compound & symmetry & theory & result \\
\hline
Ga$_4$Te$_2$SeS & No. 156 & PBE+D4 & calculated occupied-unoccupied gap 0.020 eV \\
In$_3$Ga$_2$P$_3$As$_2$ & No. 8 & DFT (PBEsol) & cell volume per atom 24.7 A^3/atom \\